First-principles data

At the PBE level, the yttrium vanadium aluminum antimonide Y2V2AlSb (Amm2) (remark: not the ground state) shows an average DOS within approximately ±0.2 eV of the Fermi level of 0.956 states/eV per atom, a spin polarisation of the electronic states near the Fermi level of -4.54 % and a largest local magnetic moment (spin contribution) of 1.300 Bohr magnetons.
According to PBEsol+D3(BJ), Hg3PSb (Pmm2) has an average DOS within approximately ±0.2 eV of the Fermi level of 0.338 states/eV per atom.